crystal & symmetry & functional & result \\
\hline
Br$_7$Cu$_2$Fe$_2$ & C2/c, monoclinic & r²SCAN+U+rVV10 & electron occupation of the 3d subshell per copper atom 9.7; band center ε_3d − E$_{VBM}$ of occupied Cu states -1.46 eV; electron occupation of the 3d subshell per iron atom 6.2; band center ε_3d − E$_{VBM}$ of occupied Fe states -4.29 eV; electron occupation of the 4p subshell per bromine atom 5.5; band center ε_4p − E$_{VBM}$ of occupied Br states -2.72 eV \\
C$_{10}$H$_9$NO$_6$ & P$\bar{1}$, triclinic & r²SCAN+rVV10 & electron occupation of the 2p subshell per nitrogen atom 2.0; band center ε_2p − E$_{VBM}$ of occupied N states -7.08 eV \\
Br$_4$I$_2$K$_2$Re & C2/m, monoclinic & r²SCAN+rVV10 & electron occupation of the 4p subshell per bromine atom 5.4; band center ε_4p − E$_{VBM}$ of occupied Br states -2.25 eV \\
Ca$_2$Nb$_2$NiO$_8$ & C2/c, monoclinic & r²SCAN+U & electron occupation of the 3d subshell per nickel atom 8.2; band center ε_3d − E$_{VBM}$ of occupied Ni states -2.50 eV; electron occupation of the 4d subshell per niobium atom 2.5; band center ε_4d − E$_{VBM}$ of occupied Nb states -3.63 eV; electron occupation of the 2p subshell per oxygen atom 5.0; band center ε_2p − E$_{VBM}$ of occupied O states -2.30 eV \\
C$_{34}$H$_{32}$N$_2$S$_2$ & P$\bar{1}$, triclinic & r²SCAN+rVV10 & electron occupation of the 3p subshell per sulfur atom 3.8; band center ε_3p − E$_{VBM}$ of occupied S states -3.85 eV \\
RbHg(HF2)F4 & P-1 & DFT-r2SCAN & electron occupation of the 2p subshell per fluorine atom 5.6; band center ε_2p − E$_{VBM}$ of occupied F states -1.88 eV \\
BF$_6$InV & P1, triclinic & r²SCAN+U+rVV10 & electron occupation of the 5s subshell per indium atom 1.8; band center ε_5s − E$_{VBM}$ of occupied In states -2.28 eV; electron occupation of the 5p subshell per indium atom 0.5; band center ε_5p − E$_{VBM}$ of occupied In states -4.09 eV; electron occupation of the 3d subshell per vanadium atom 3.4; band center ε_3d − E$_{VBM}$ of occupied V states -0.78 eV \\
Ca5Zn2Bi5 & C2/m & r²SCAN+rVV10 & electron occupation of the 3d subshell per zinc atom 10; Zn 3d-band center vs. E$_F$ (occupied states) -8.05 eV; electron occupation of the 6s subshell per bismuth atom 1.9; Bi 6s-band center vs. E$_F$ (occupied states) -11.30 eV; electron occupation of the 6p subshell per bismuth atom 4.5; Bi 6p-band center vs. E$_F$ (occupied states) -2.71 eV \\
C8H6Cd2I4N4 & P21/c & r²SCAN+rVV10 & electron occupation of the 4d subshell per cadmium atom 10; band center ε_4d − E$_{VBM}$ of occupied Cd states -7.44 eV; electron occupation of the 2p subshell per carbon atom 2.5; band center ε_2p − E$_{VBM}$ of occupied C states -5.74 eV; electron occupation of the 2p subshell per nitrogen atom 3.1; band center ε_2p − E$_{VBM}$ of occupied N states -4.68 eV \\
C$_6$H$_6$ONBr & P2$_1$, monoclinic & r²SCAN+rVV10 & electron occupation of the 2p subshell per carbon atom 2.8; band center ε_2p − E$_{VBM}$ of occupied C states -4.88 eV; electron occupation of the 1s subshell per hydrogen atom 0.7; band center ε_1s − E$_{VBM}$ of occupied H states -5.74 eV; electron occupation of the 2p subshell per oxygen atom 4.8; band center ε_2p − E$_{VBM}$ of occupied O states -3.16 eV \\
C12H14Br2N2O4Zn & P-1 & r²SCAN+rVV10 & electron occupation of the 2p subshell per carbon atom 2.7; band center ε_2p − E$_{VBM}$ of occupied C states -5.37 eV; electron occupation of the 2p subshell per oxygen atom 4.4; band center ε_2p − E$_{VBM}$ of occupied O states -3.91 eV; electron occupation of the 4p subshell per bromine atom 5.7; band center ε_4p − E$_{VBM}$ of occupied Br states -1.09 eV \\
AlAs$_2$Ni$_9$ & P4/mmm, tetragonal & DFT-r2SCAN & electron occupation of the 3d subshell per nickel atom 8.9; Ni 3d-band center vs. E$_F$ (occupied states) -2.12 eV; electron occupation of the 3p subshell per aluminum atom 2.4; Al 3p-band center vs. E$_F$ (occupied states) -4.43 eV; electron occupation of the 4s subshell per arsenic atom 1.7; As 4s-band center vs. E$_F$ (occupied states) -12.83 eV \\
ordered Hf$_{0.5}$Zr$_{0.5}$AuGe$_2$ & P4mm, tetragonal & DFT-r2SCAN & electron occupation of the 4s subshell per germanium atom 1.4; Ge 4s-band center vs. E$_F$ (occupied states) -8.59 eV; electron occupation of the 4p subshell per germanium atom 2.8; Ge 4p-band center vs. E$_F$ (occupied states) -3.34 eV \\
AlRuU & P$\bar{6}$2m, hexagonal & DFT-r2SCAN & electron occupation of the 6d subshell per uranium atom 2.8; U 6d-band center vs. E$_F$ (occupied states) -2.67 eV; electron occupation of the 5f subshell per uranium atom 2.8; U 5f-band center vs. E$_F$ (occupied states) -0.87 eV; electron occupation of the 4d subshell per ruthenium atom 7.3; Ru 4d-band center vs. E$_F$ (occupied states) -2.49 eV \\
InNp$_2$Rh$_2$ & P4/mbm, tetragonal & DFT-r2SCAN & electron occupation of the 6d subshell per neptunium atom 2.4; Np 6d-band center vs. E$_F$ (occupied states) -2.63 eV; electron occupation of the 5f subshell per neptunium atom 4.1; Np 5f-band center vs. E$_F$ (occupied states) -0.88 eV; electron occupation of the 4d subshell per rhodium atom 8.3; Rh 4d-band center vs. E$_F$ (occupied states) -2.66 eV \\
Na3Eu3GaSb4 & P63mc & r²SCAN+rVV10 & electron occupation of the 5s subshell per antimony atom 1.5; Sb 5s-band center vs. E$_F$ (occupied states) -9.30 eV; electron occupation of the 5p subshell per antimony atom 4.0; Sb 5p-band center vs. E$_F$ (occupied states) -2.33 eV \\
Ba$_2$HfN$_4$Nb & P4mm, tetragonal & DFT-r2SCAN & electron occupation of the 2p subshell per nitrogen atom 4.3; N 2p-band center vs. E$_F$ (occupied states) -4.45 eV \\
C$_{24}$H$_{26}$O$_6$S$_2$ & P$\bar{1}$, triclinic & r²SCAN+rVV10 & electron occupation of the 2p subshell per carbon atom 2.8; band center ε_2p − E$_{VBM}$ of occupied C states -4.67 eV; electron occupation of the 1s subshell per hydrogen atom 0.6; band center ε_1s − E$_{VBM}$ of occupied H states -5.61 eV; electron occupation of the 2p subshell per oxygen atom 4.7; band center ε_2p − E$_{VBM}$ of occupied O states -3.63 eV \\
HfTiMoNi & F-43m & DFT-r2SCAN & electron occupation of the 3d subshell per nickel atom 8.8; Ni 3d-band center vs. E$_F$ (occupied states) -2.30 eV \\
Cu$_3$S$_2$Se & Cmcm, orthorhombic & DFT-r2SCAN & electron occupation of the 3d subshell per copper atom 9.7; Cu 3d-band center vs. E$_F$ (occupied states) -2.29 eV; electron occupation of the 4p subshell per selenium atom 4.9; Se 4p-band center vs. E$_F$ (occupied states) -3.88 eV; electron occupation of the 3p subshell per sulfur atom 4.5; S 3p-band center vs. E$_F$ (occupied states) -4.52 eV \\
Ga$_9$Pd$_2$Y$_3$ & Immm, orthorhombic & DFT-r2SCAN & electron occupation of the 4p subshell per gallium atom 2.2; Ga 4p-band center vs. E$_F$ (occupied states) -3.86 eV \\
C$_{10}$H$_8$N$_2$Se & P$\bar{1}$, triclinic & r²SCAN+rVV10 & electron occupation of the 4p subshell per selenium atom 3.9; band center ε_4p − E$_{VBM}$ of occupied Se states -2.52 eV \\
Y4Ni2InSn4 & C2/m & DFT-r2SCAN & electron occupation of the 4d subshell per yttrium atom 2.1; Y 4d-band center vs. E$_F$ (occupied states) -2.18 eV; electron occupation of the 3d subshell per nickel atom 8.9; Ni 3d-band center vs. E$_F$ (occupied states) -1.76 eV; electron occupation of the 5s subshell per indium atom 1.1; In 5s-band center vs. E$_F$ (occupied states) -5.88 eV \\
BiO$_6$P$_2$ & Cmcm, orthorhombic & DFT-r2SCAN & electron occupation of the 2p subshell per oxygen atom 4.8; O 2p-band center vs. E$_F$ (occupied states) -5.26 eV \\